DFT results

formula & symmetry & system & functional & remark & charge-state transition level (+/0) referenced to the VBM [eV] & linear pressure coefficient of ε(+1/0) − E$_{VBM}$ [meV/GPa] & rate of change with pressure of E$_{C}$ − E$_{T}$ for the (+1/0) level [meV/GPa] \\
\hline
wurtzite gallium nitride & P6$_{3}$mc, no. 186 & Mn$_{\mathrm{Ga}}$-V$_{\mathrm{N}}$ pair, lowest-energy configuration for each charge state & DFT-HSE06 & not checked against measurements & 0.85 & 3 & 35 \\